Compound, Symmetry, System, Method, Remark, Volume per atom [A^3/atom]
LaYGa₂O₆, R32, -, PBE, -, 11.8
Hf3ZrO8, I-42m, +1.2% biaxial strain in the (100) plane, PBE, -, 11.5
Cd₂SSe, P4/mmm, -, PET-OMat-S (machine-learned potential), -, 22.3
Zn3Bi2S2Cl8, C2/m, -0.5% biaxial strain in the (001) plane, PBE+D3(BJ), -, 23.5
Sn₃Si₇, R3m, biaxially strained by +1.5% in the (0001) plane, GFN1-xTB (tight binding), -, 25.5
Ge₅C₇, Cm, biaxially strained by -0.75% in the (010) plane, PET-OMAD-S (machine-learned potential), -, 12.2
SbAl₂PAs₂, I4̄m2, pressurized to 2 GPa, r²SCAN, -, 24.4
In₄AsN₃, P4̄3m, -0.75% uniaxial strain parallel to [001], GFN1-xTB (tight binding), -, 19.4
La2Fe3AuSi4, P-4m2, -, SevenNet-0 (machine-learned potential), not the ground state, 17.2
TiSnS₄, Cmmm, -, PBE, -, 22.3
BaSrZr₂O₆, P4/mmm, biaxially strained by +1.5% in the (001) plane, PBEsol, -, 14.7
MoCrS₂Se₂, P3m1, -, rev-vdW-DF2, -, 18.5